DFT results

the RPA on a second structure type (on r2SCAN's orbitals) run on half-Heusler SnPdZr finished: relative energy of the PbFCl-type form by the RPA = 141 meV per atom, absolute RPA energy difference from the PbFCl-type form = 141 meV per atom
the RPA on a second structure type (on r2SCAN's orbitals) run on NbRhSn (F-43m) finished: relative energy of the PbFCl-type form by the RPA = 193 meV per atom, absolute RPA energy difference from the PbFCl-type form = 193 meV per atom